Simulation summary

Crystal & Space group & System & Method & Remark & Result & experiment \\
\hline
Hf3SnS8 & P-4m2 & - & vdW-DF-C09 & doubtful: it includes the strain energy of another functional's geometry & energy of formation -1.28 eV/atom & - \\
Ti2Al3C4 & P63/mmc & +1% biaxial strain in the (11-20) plane & DFT-PBE & - & density of states within about 0.4 eV of the Fermi level 0.165 states/eV per atom; energy relative to the unstrained cell 2.534 meV/atom; mean in-plane stress, positive in tension 3.748 GPa & - \\
Mg$_{2}$TaSb$_{3}$O$_{12}$ & Cmm2, orthorhombic & - & DFT-PBEsol & - & calculated band gap 1.89 eV & - \\
Hf$_{3}$SiO$_{8}$ & Cmmm, orthorhombic & Pmmn-type ordering & DFT-PBEsol & - & energy relative to the Immm order -3.846 meV/atom & - \\
NbMoS$_{4}$ & P$\bar{3}$m1, trigonal & +0.8% isotropic strain within the (0001) plane & DFT (LDA) & doubtful: the average over energy may be far from the value at the Fermi level itself, and can even change the other way & density of states within about 0.4 eV of the Fermi level 0.358 states/eV per atom & - \\
YAlO$_{3}$ & I4/mcm, tetragonal & - & DFT-PBE & - & energy of formation -3.29 eV/atom & YAlO3 (perovskite, Pnma): formation enthalpy -1813.4 kJ/mol (298 K) \\
orthorhombic MgSiN$_{2}$ & Pna2$_{1}$, orthorhombic & - & DFT (r2SCAN) & - & calculated band gap 4.94 eV & band gap 5.6 eV (X-ray emission and absorption) \\
Al$_{4}$As$_{3}$Sb & R3m, rhombohedral & +2% isotropic strain within the (0001) plane & PET-OMAD-S (machine-learned potential) & - & lowest optical phonon at the zone centre (negative if imaginary) 48.18 cm⁻¹ & - \\